* Pt2GeSi (#31), sheared by +1.2% between the [001] and [100] axes: PBEsol mean density of states in a window of roughly ±0.2 eV centred on EF 0.235 states/eV per atom, strain-induced change in total energy 0.620 meV per atom, tangential stress 1.058 GPa
* TaW2Mo2 (#139): r²SCAN mean density of states in a window of roughly ±0.2 eV centred on EF 0.332 states/eV per atom
* Cd2SbCl (#156): r²SCAN mean density of states in a window of roughly ±0.2 eV centred on EF 0.205 states/eV per atom, average vF 5.983 10⁵ m/s
* VTaSi2 (#65), with the lattice vectors of HfTaSi2: PBE (remark: doubtful) mean density of states in a window of roughly ±0.2 eV centred on EF 0.734 states/eV per atom